Simulation summary

formula & system & method & remark & result \\
\hline
p(2×1)-O/Mo(110) with O at 0.5 ML in 3-fold hollow sites & one impact of a neutral 25 eV Xe atom, incident along the normal, on a line that passes 0.97 Å from Mo 0.1 Å below the top and 1.70 Å from Mo at the top, slab at 0 K, depths below the host's highest atom, negative above it & r²SCAN molecular dynamics & one trajectory, not a mean & E$_{kin}$ of the slab at 454.1 fs 5.47 eV; E$_{kin}$ of the slab at 580.1 fs 4.36 eV \\
uncovered amorphous Al$_2$O$_3$ surface & one impact of a neutral 15 eV Ar atom, incident along the normal, aimed at a point 0.1 Å from the highest atom, which is O, on a line that passes 0.10 Å from O at the top and 1.49 Å from Al 0.5 Å below the top, slab at 0 K, depths below the host's highest atom, negative above it & r²SCAN molecular dynamics & the total energy wasn't well conserved; one trajectory, not a mean; a learned potential made the glass & E$_{kin}$ of the slab at 348.9 fs 4.23 eV \\
α-cristobalite SiO2(101) with 4.9 Cl per nm² & one impact of a neutral 25 eV Ar atom, incident along the normal, aimed at a point 0.1 Å from the highest Si atom, on a line that passes 0.79 Å from Cl 1.9 Å above the top and 0.10 Å from Si at the top, slab at 0 K, depths below the host's highest atom, negative above it & r²SCAN molecular dynamics & one trajectory, not a mean & E$_{kin}$ of the slab at 357.5 fs 5.63 eV \\
(2×1)-reconstructed silicon (100) surface with one fluorine atom bonded to each dimer atom & one impact of a neutral 35 eV Ar atom, incident along the normal, aimed at a point 0.1 Å from the highest atom, which is F, on a line that passes 0.11 Å from F 1.5 Å above the top and 0.60 Å from Si at the top, slab at 0 K, depths below the host's highest atom, negative above it & r²SCAN molecular dynamics & one trajectory, not a mean & E$_{kin}$ of the slab at 479.4 fs 6.61 eV; E$_{kin}$ of the slab at 521.4 fs 6.47 eV \\
rearranged form of amorphous Si3N4 with F and NH & one impact of a neutral 35 eV Ar atom, incident along the normal, on a line that passes 1.77 Å from H 0.7 Å above the top and 1.30 Å from N at the top, slab at 0 K, depths below the host's highest atom, negative above it & r²SCAN molecular dynamics & one trajectory, not a mean; a learned potential made the glass & E$_{kin}$ of the slab at 30.6 fs 11.15 eV; E$_{kin}$ of the slab at 45 fs 12.66 eV; E$_{kin}$ of the slab at 78.8 fs 11.23 eV; E$_{kin}$ of the slab at 118.1 fs 12.41 eV; E$_{kin}$ of the slab at 170.9 fs 10.78 eV; E$_{kin}$ of the slab at 205.9 fs 9.91 eV \\